## Rh$_3$IrMn$_2$Ta$_2$ [#69]
r2SCAN results
remark: doubtful: it relaxed to a cell whose proportions differ from the given one's by over 8%
volume per atom: 14.8 A^3/atom

## AuPdRhZr [#47], -1.6% uniaxial strain along [010]
HSE06 results
min. optical phonon freq. at Γ (imag. as negative): 109.1 cm⁻¹

## MgInGaHfO6 [R3]
PBEsol results
bulk modulus: 174 GPa

## B$_3$N$_2$As [#21]
PBEsol results
min. optical phonon freq. at Γ (imag. as negative): 243.5 cm⁻¹
average κ$_L$ at 300 K: 33.09 W/(m K)
direction-averaged lattice contribution to the thermal conductivity at 300 K with every element isotopically pure: 33.54 W/(m K)

## Zn$_4$Ca$_4$Si$_3$Ge [#44]
PBEsol results
bulk modulus: 58 GPa

## ZrVCN [#166]
PBEsol results
volume per atom: 10.4 A^3/atom

## Cu3Zn2Al [Cmmm], on the lattice of Au3Zn2Al
PBEsol+D3(BJ) results
mean density of states in a window of roughly ±0.2 eV centred on E$_F$: 0.239 states/eV per atom

## ZrTl$_2$Cl$_4$IBr [#8], +4.5% biaxial strain in the (001) plane
PET-OMat-S (machine-learned potential) results
volume per atom: 36.2 A^3/atom

## AuAlBa$_2$ [#38]
r2SCAN+SOC results
heat of formation: -0.51 eV per atom

## BiAuS$_2$ [#166]
WC results
min. optical phonon freq. at Γ (imag. as negative): 42.31 cm⁻¹

## RhPdMnHf [#216]
r2SCAN results
heat of formation: -0.69 eV per atom

## Mg$_2$Ge$_2$As$_3$P [#5]
PBEsol results
remark: doubtful
average high-frequency dielectric constant: 11.53
long-wavelength index of refraction (isotropic average): 3.396

## MgCa$_3$N [#221]
SOGGA results
heat of formation: -0.46 eV per atom

## Cu$_2$MgGeTe$_4$ [#121], +4.5% biaxial strain in the (001) plane
MACE-MPA-0 (machine-learned potential) results
min. optical phonon freq. at Γ (imag. as negative): 49.62 cm⁻¹

## AlW2Ti [Imm2]
HSE06 results
mean density of states in a window of roughly ±0.4 eV centred on E$_F$: 0.460 states/eV per atom

## BiMgBaF [#129]
PET-MAD-S 1.6 (machine-learned potential) results
volume per atom: 27.0 A^3/atom

## Be$_2$CaP$_2$ [#164]
PBEsol results
heat of formation: -0.77 eV per atom

## PNO$_2$F$_6$ [#65], at 1.5 GPa
r2SCAN+D3(BJ) results
remark: without LO-TO splitting
highest phonon wavenumber at q = 0 (without LO–TO splitting): 2459 cm⁻¹

## SnGaMn [#107]
PBEsol results
mean density of states in a window of roughly ±0.4 eV centred on E$_F$: 0.653 states/eV per atom
maximum local spin moment: 2.554 μB

## RhMn$_2$B$_2$ [#65]
HSE12s results
magnetic moment: 1.72 μB per atom

## Pb2TeBr2 [R-3m]
rVV10 results
directionally averaged hole effective mass (harmonic mean): 0.640 m₀
Hill-averaged shear modulus G$_H$: 11.51 GPa
isotropic Young's modulus in the Voigt–Reuss–Hill (VRH) scheme: 29.81 GPa
single-crystal elastic constant C11: 46.58 GPa
single-crystal elastic constant C12: 15.33 GPa

## Sc$_2$Sr$_3$O$_6$ [#139], -2.4% biaxial strain in the (001) plane
r2SCAN results
calculated minimum direct energy gap: 2.909 eV

## Pt$_5$SiP [#123]
PBEsol results
remark: without LO-TO splitting
highest phonon wavenumber at q = 0 (without LO–TO splitting): 371 cm⁻¹

## Rb$_2$N$_3$I [#127]
PBEsol results
min. optical phonon freq. at Γ (imag. as negative): 46.13 cm⁻¹